| Crystal | Space group | Method | Remark | Mixing enthalpy with respect to R3m WS<sub>2</sub> and R3m WSe<sub>2</sub> [meV/atom] |
|---|---|---|---|---|
| W<sub>2</sub>SeS<sub>3</sub> | Cm | r2SCAN+rVV10 | doubtful: it includes the strain energy of another functional's geometry | 2.330 |